formula & system & functional & remark & F 1s BE shift (ref. C-bonded F in Hhfac gas, 1.34 Å from its non-H neighbor) [eV] \\
\hline
bare monoclinic HfO2(-111) & F atom (in C5HF6O2; bonded to C; F-C 1.33 Å; one of 2 alike) of reacted hexafluoroacetylacetone (enol) (split into C5HF6O2 (on Hf) and H (on O)), coverage 0.76 per nm² & HSE06 ΔSCF on r2SCAN+rVV10 geometries & not checked against measurements; other products may be lower & -0.45 \\